Simulation summary

| Compound | Space group | Case | Method | CBM effective mass [m_e] |
|---|---|---|---|---|
| BaCaW2O8 | I-4 | at 15 GPa | r²SCAN | 2.16 |
| Ba2SrSi6N2O12 | P3 | P = 3 GPa | PBEsol | 0.48 |
| La2MoO6 | P-31m | - | vdW-DF-C09 | 0.77 |
| Sc2SnSiO7 | Cm | - | PBE | 0.65 |